Computed values

*SiFN(CH₃)₂ → *N(CH₃)₂ + *SiF on the Si-terminated (101̄2) facet of TaSi₂ by RPBE//rev-vdW-DF2 (remark: not checked against measurements) → reaction energy (each species adsorbed separately) -0.16 eV
iridium (111) surface, bare before adsorption, with 5.2 × 10¹⁴ Br atoms/cm² adsorbed, 0.76 nm² supercell by r2SCAN+rVV10 → mean Bader charge before the modification (surface Ir bonded to 1 Br of the added atoms) -0.07 e, mean Bader charge after the modification (surface Ir bonded to 1 Br of the added atoms) 0.03 e, mean length of the intact back bonds to Ir before the modification (surface Ir bonded to 1 Br of the added atoms) 2.699 Å, mean length of the intact back bonds to Ir after the modification (surface Ir bonded to 1 Br of the added atoms) 2.697 Å
non-crystalline InGaZnO₄ carrying 6.9 OH per nm² of surface, surface Ga atom (bonded to 4 O, and to C of the adsorbate; 0.9 Å below the adsorbate-free surface's top heavy atom) beside intact adsorbed InCp, at a coverage of 0.86/nm² by r2SCAN+rVV10 (remark: one small patch, and a learned potential made the glass; the surface is metastable, as it has a lower form; partly dissociated, with a bond stretched by over 18%) → shortest bond length Ga-O 1.89 Å, longest bond length Ga-O 1.98 Å, bond length Ga-C (to the adsorbate) 2.22 Å
the gas-phase reaction BiH2(iBu) → BiH3 + Me2C=CH2 by transition-state theory on ωB97M-V//PBE0-D3(BJ) (remark: not checked against measurements; a lower saddle may have been missed) → log10 of the high-pressure rate constant in s⁻¹ (200 °C) -11.9, log10 of the high-pressure rate constant in s⁻¹ (300 °C) -7.4, log10 of the high-pressure rate constant in s⁻¹ (400 °C) -4.2
zinc blende AlN with In on 16.7% of the cation sites, stress-free, one quasi-random Al40In8N48 cell by PBEsol (remark: not checked against measurements) → energy relative to the wurtzite phase -12.5 meV per formula unit
TiO₂:Zr (rutile, 5 Zr_Ti in 8 f.u.), orthorhombic Imm2, single SQS, no external stress, in the ideal rutile basis with b ≥ a by LDA (remark: not checked against measurements) → lattice constant a 4.729 Å, lattice constant b 4.729 Å, lattice constant c 3.111 Å, volume per formula unit 34.79 Å³, largest deviation of a cell angle from 90° 0.4 degrees
the gas-phase reaction NHF2 → NF2 + H by r2SCAN-D4//PBE0-D3(BJ) (remark: not checked against measurements) → bond dissociation enthalpy at 298 K 283.8 kJ/mol
two-atom system of uncharged N and Sb in free space, spin-polarized (unrestricted), lowest state found by scalar-relativistic MP2 (remark: unlike r2SCAN's) → net number of unpaired spins (1 Å apart) 0.00
amorphous In2O3, O atom (bonded to 4 In; 2.87 Å from the defect) at interstitial H (charge -1; as H on metal; nearest metals In at 1.8 Å, In at 2.0 Å, In at 2.8 Å, In at 3.2 Å and In at 3.3 Å) by HSE06 on r2SCAN geometries (remark: such values missed their lab check; a learned potential made the glass; usually not the lowest form at this charge) → quadrupole coupling C_Q of ¹⁷O -2.07 MHz
the coherent interface of C54 TiSi2(001) with Al-terminated α-Al2O3(0001), matched at 1:1 surface cells, rotated by 0.1°, Al2O3 strained by 0.4% and -0.2%, with a the shortest axis and c the longest by r2SCAN (remark: this method missed its lab check; an idealized interface; a lower structure may exist; the interface was relaxed in a higher electronic state) → work of adhesion 1.21 J/m², work of separation (each face keeping its interfacial atoms) 1.56 J/m²
two-atom system of uncharged F and Pb in free space, zero of energy at infinitely separated atoms, lowest electronic state obtained by scalar-relativistic r2SCAN (remark: not checked against measurements) → interaction energy (0.25 Å apart) 7158.1 eV, interaction energy (0.3 Å apart) 4613.4 eV, interaction energy (0.35 Å apart) 3115.4 eV, interaction energy (0.4 Å apart) 2187.7 eV, interaction energy (0.45 Å apart) 1577.1 eV, interaction energy (0.5 Å apart) 1155.5 eV
dissociation step *CHCHCCHCH → *CHCHC + *C₂H₂ on the Al-terminated (001) facet of theta-phase CuAl₂ by optB88-vdW//rev-vdW-DF2 (remark: the same calculation in rev-vdW-DF2 missed its lab check; a much lower path may exist) → activation barrier from the adsorbed reactant 1.47 eV